DFT results

With rVV10, we obtain for PtSeBr2 (P2_1/m, no. 11) a mean atomic volume of 26.1 Å3/atom.

Calculations on K2PBr5 (C2) with MACE-MPA-0 (machine-learned potential) yield a mean atomic volume of 42.2 Å3/atom.

With r2SCAN+D3(BJ), we obtain for C5N4 (R3c, no. 161) (pressurized to 2 GPa) a mean atomic volume of 12.4 Å3/atom.

With r2SCAN+D4, we obtain for magnesium gallium nitride (Mg6Ga2N) (Fm-3m, no. 225) a mean atomic volume of 17.4 Å3/atom.